First-principles data

DFT (r2SCAN) run on TiRh6In5 [Cmmm] finished: elastic constant C44 = 89.1 GPa, elastic constant C55 = 85.7 GPa, elastic constant C66 = 81.5 GPa
DFT (r2SCAN) run on CuPdScY [Amm2, orthorhombic] finished: elastic constant C11 = 122 GPa, elastic constant C12 = 69.2 GPa, elastic constant C13 = 85.8 GPa, elastic constant C22 = 97.1 GPa, elastic constant C23 = 69.8 GPa, elastic constant C33 = 124 GPa
r2SCAN+rVV10 run on C₆H₄N₂O₇ [P2₁, monoclinic] finished: elastic constant C11 = 44.2 GPa, elastic constant C12 = 14.7 GPa, elastic constant C13 = 22.5 GPa, elastic constant C22 = 24.7 GPa, elastic constant C23 = 15.8 GPa, elastic constant C33 = 30.2 GPa
DFT (r2SCAN) run on IKO₄ [I4₁/a, tetragonal] finished: elastic constant C16 = -5.0 GPa
DFT (r2SCAN) run on Ag₃Ba₃In₈ [Immm, orthorhombic] finished: elastic constant C44 = 30.0 GPa, elastic constant C55 = 18.7 GPa, elastic constant C66 = 33.7 GPa
DFT (r2SCAN) run on C₂Sr-I (remark: elastically unstable) finished: elastic constant C11 = 89.2 GPa, elastic constant C12 = 30.8 GPa, elastic constant C13 = 16.0 GPa, elastic constant C33 = 184 GPa, elastic constant C44 = -1.1 GPa, elastic constant C66 = 40.6 GPa
DFT (r2SCAN) run on ZrTiInN [P-3m1] finished: elastic constant C11 = 270 GPa, elastic constant C12 = 82.2 GPa, elastic constant C13 = 79.5 GPa, elastic constant C33 = 265 GPa, elastic constant C44 = 94.3 GPa, elastic constant C14 = -8.3 GPa
r2SCAN+rVV10 run on BiSb₂Sc₄Te [P2/m, monoclinic] finished: elastic constant C46 = 18.9 GPa
DFT (r2SCAN) run on Nb₂TaW₈ [C2/m, monoclinic] finished: elastic constant C44 = 110 GPa, elastic constant C55 = 117 GPa, elastic constant C66 = 111 GPa, elastic constant C15 = -12.7 GPa, elastic constant C25 = 0.0 GPa, elastic constant C35 = 14.2 GPa
r2SCAN+U run on Bi₂CrMnO₆ [P1, triclinic] finished: elastic constant C24 = -24.5 GPa, elastic constant C25 = 1.9 GPa, elastic constant C26 = -3.7 GPa, elastic constant C34 = -22.9 GPa, elastic constant C35 = -7.1 GPa, elastic constant C36 = -0.9 GPa
r2SCAN+rVV10 run on BaZrPd2Sb2 [P-3m1] finished: elastic constant C11 = 151 GPa, elastic constant C12 = 80.2 GPa, elastic constant C13 = 42.8 GPa, elastic constant C33 = 94.2 GPa, elastic constant C44 = 27.6 GPa, elastic constant C14 = 27.2 GPa
DFT (r2SCAN) run on Mg3Ga6Al [Immm] finished: elastic constant C44 = 4.5 GPa, elastic constant C55 = 12.4 GPa, elastic constant C66 = 23.8 GPa
DFT (r2SCAN) run on AuHfZn₂ [Cmcm, orthorhombic] finished: elastic constant C11 = 208 GPa, elastic constant C12 = 115 GPa, elastic constant C13 = 123 GPa, elastic constant C22 = 231 GPa, elastic constant C23 = 91.8 GPa, elastic constant C33 = 160 GPa
DFT (r2SCAN) run on FeIrPtRh [Pmmm, orthorhombic] finished: elastic constant C11 = 395 GPa, elastic constant C12 = 217 GPa, elastic constant C13 = 214 GPa, elastic constant C22 = 398 GPa, elastic constant C23 = 176 GPa, elastic constant C33 = 415 GPa
r2SCAN+U run on CaCr2(P2O7)2 [P1] finished: elastic constant C45 = -14.1 GPa, elastic constant C46 = 6.7 GPa, elastic constant C56 = 4.1 GPa
DFT (r2SCAN) run on Y4SnPS2 [P2/m] finished: elastic constant C44 = 62.8 GPa, elastic constant C55 = 63.1 GPa, elastic constant C66 = 54.3 GPa, elastic constant C15 = -18.2 GPa, elastic constant C25 = 14.8 GPa, elastic constant C35 = 4.2 GPa